Computed values

BaTe(100) [Fm-3m]/SiC(100) [F-43m] junction
functional: r2SCAN+rVV10
shortest interfacial contact distance: 2.17 Å

film of ZnS(10-10) [P6₃mc] [4H polytype] on AlNbO₄(001) [C2/m]
functional: r2SCAN+rVV10 with HSE06 band edges
valence-band offset (ZnS minus AlNbO₄): 2.21 eV
conduction-band offset (ZnS minus AlNbO₄): 0.54 eV

MgRh on 3C-SiC(110)
functional: r2SCAN
interfacial energy per unit area (γ_int): 0.94 J/m2

interface between HfMo₂ and 4H-SiC(0001)
functional: r2SCAN with HSE06 band edges
remark: this method failed its lab check
n-type Schottky barrier height: 0.99 eV
p-type Schottky barrier height: 2.15 eV

Os(0001)/lithium niobate-type LiTaO₃(10−10) stack
functional: r2SCAN+rVV10
interlayer distance at the interface: 2.13 Å

largely disordered AuZn on amorphous ZrO2 with 4.5 O/nm² between them
functional: r2SCAN
remark: a learned potential made the glass; this method failed its lab check
effective workfunction Φ_eff: 4.848 eV

ScAlN₂(010) [Pmc2₁] [wurtzite (10-10)]/PbSe(100) [Fm-3m] junction
functional: r2SCAN+rVV10
interface separation energy: 1.21 J/m2
shortest interfacial contact distance: 2.39 Å
interface dipole (ID): -1.33 eV

interface between HfH₂ and AlGaN₂(000-1)
functional: r2SCAN with HSE06 band edges
remark: this method failed its lab check
n-type Schottky barrier height: 1.52 eV
p-type Schottky barrier height: 2.67 eV

TaC(100) [Fm-3m]/MgCl₂(0001) [P-3m1] junction
functional: r2SCAN+rVV10
shortest interfacial contact distance: 3.28 Å
interface dipole (ID): 0.65 eV

Mo₂N(001) [I4₁/amd]/Mo₃Si(100) [Pm-3n] junction
functional: r2SCAN+rVV10
interface separation energy: 4.16 J/m2
shortest interfacial contact distance: 2.04 Å
work function difference (Mo₂N minus Mo₃Si): -0.41 eV

CuCrO₂(1-102) [R-3m]/AgAlO₂(10-10) [P6₃/mmc] junction
functional: r2SCAN+rVV10
interface separation energy: 1.51 J/m2
shortest interfacial contact distance: 1.97 Å
interface dipole (ID): 0.34 eV

film of BaHBr(001) [P4/nmm] on Cu₃NbS₄(110) [P-43m]
functional: r2SCAN+rVV10 with HSE06 band edges
valence-band offset (BaHBr minus Cu₃NbS₄): -1.14 eV
conduction-band offset (BaHBr minus Cu₃NbS₄): 0.36 eV

Zr2Ag on AlN(10-10)
functional: r2SCAN
interfacial energy per unit area (γ_int): 1.43 J/m2

H as an interstitial at the interface of CoSi2(111) on Si(111), type B, 0.65×10¹⁴ per cm²
functional: r2SCAN
remark: the contact is strongly strained; an idealized interface; this method failed its lab check
impurity energy at the interface relative to the Si interior: -1.31 eV
energy of segregation to the interface from within CoSi₂: -0.57 eV

NbAu₂(11-20) [P6/mmm]/Ca₃Ti₂O₇(100) [Cmc2₁] junction
functional: r2SCAN+rVV10
remark: this method failed a lab check: work of separation
interface separation energy: 1.49 J/m2

PtSi(100) [Pnma] on a NdS₂(100) [P2₁/c] substrate
functional: r2SCAN+rVV10 with HSE06 band edges
remark: this method failed a lab check: a barrier's change between two metals on one substrate; 4f levels left out
n-type Schottky barrier height: -0.06 eV
p-type Schottky barrier height: 1.07 eV

P-62m Pd2Si(10-10) on I41/amd YVO4(100)
functional: r2SCAN+rVV10 with HSE06 band edges
remark: this method failed a lab check: a barrier's change between two metals on one substrate
n-type Schottky barrier height: 0.33 eV
p-type Schottky barrier height: 4.13 eV

film of NdOBr(001) [P4/nmm] on AlSb(100) [F-43m]
functional: r2SCAN+rVV10 with HSE06 band edges
remark: 4f levels left out
valence-band offset (NdOBr minus AlSb): -2.63 eV
conduction-band offset (NdOBr minus AlSb): 1.31 eV

interface between HfRu and c-BN(001)
functional: r2SCAN
interfacial energy per unit area (γ_int): 2.88 J/m2

Mg substituting for Ge or Si at the Si₀.₅Ge₀.₅/Si(001) heterointerface, 1.69×10¹⁴ atoms/cm²
functional: r2SCAN
remark: the alloy is an ordered stand-in
relative energy E_rel on an interior Si lattice site (main interface site taken as zero): 0.49 eV
energy change on moving the solute from the main interface site to a substitutional site in the 6th Si atomic layer: 0.50 eV
dopant energy on the Si lattice site in the third Si atomic layer from the interface, relative to the primary interface site: 0.44 eV
substitutional impurity energy in the first atomic plane of silicon, referenced to the principal interfacial site: 0.25 eV
relative energy when substituting for Si in the first Si₀.₅Ge₀.₅ atomic layer (main interface site = 0): 0.21 eV
site energy when replacing germanium in the second atomic layer of Si₀.₅Ge₀.₅, with the main interface site taken as zero: 0.09 eV

film of MoS₂(0001) [P6₃/mmc] on CeO₂(111) [Fm-3m]
functional: r2SCAN+rVV10 with HSE06 band edges
valence-band offset (MoS₂ minus CeO₂): 1.33 eV
conduction-band offset (MoS₂ minus CeO₂): -0.70 eV

film of MgF₂(110) [P4₂/mnm] on SiC(110) [F-43m]
functional: r2SCAN+rVV10 with HSE06 band edges
valence-band offset (MgF₂ minus SiC): -5.51 eV
conduction-band offset (MgF₂ minus SiC): 1.89 eV

SmSI(0001) [R-3m]/SnO₂(100) [P4₂/mnm] junction
functional: r2SCAN+rVV10
interface separation energy: 0.19 J/m2
shortest interfacial contact distance: 3.17 Å
interface dipole (ID): -0.27 eV

TiAl(001) [P4/mmm]/Sc₂O₃(110) [Ia-3] junction
functional: r2SCAN+rVV10
remark: this method failed a lab check: work of separation
interface separation energy: 2.06 J/m2

crystalline Mo₃WN₄/HfO₂ interface
functional: r2SCAN
remark: a learned potential made the glass
metal work function after separation from the dielectric: 4.866 eV
unrelaxed work of adhesion: 2.359 J/m2

interface between Sm and CdSe(000-1)
functional: r2SCAN with HSE06 band edges
remark: this method failed a lab check: a barrier's change between two contacts on one III–V crystal; this method failed a lab check: a barrier's change between two nitrides or other such compounds on Si or Ge; 4f levels left out
n-type Schottky barrier height: -0.59 eV
p-type Schottky barrier height: 2.01 eV

Nb₃Co/SiO₂ interface
functional: r2SCAN
remark: a learned potential made the glass
effective workfunction Φ_eff: 3.829 eV
metal work function after separation from the dielectric: 3.799 eV

Fm-3m VH2(110) on Fdd2 Ag2O3(010)
functional: r2SCAN+rVV10
shortest interfacial contact distance: 0.98 Å
interface dipole (ID): -2.34 eV

amorphous SiO₂/largely crystalline HfO₂ with a mixed oxide layer of 75% Dy and 25% Al
functional: r2SCAN
remark: a learned potential made the glass
ΔVth: -0.287 V
increase in total thickness (Δd): 2.371 Å
relative energy per cation (crystalline oxide = 0): 0.004 eV

GaN covered by Zr₀.₇Sr₀.₃O₁.₂₄N₀.₃₁
functional: dielectric-dependent PBE0
remark: a learned potential made the glass
theoretical Eg (insulator): 4.446 eV

SrAg₅(11-21) [P6/mmm]/Ba₃SiO₅(110) [I4/mcm] junction
functional: r2SCAN+rVV10
shortest interfacial contact distance: 2.27 Å
interface dipole (ID): 1.52 eV

MnNi/Al₂O₃ interface
functional: r2SCAN
remark: a learned potential made the glass; this method failed a lab check: effective work function on HfO₂
effective workfunction Φ_eff: 4.545 eV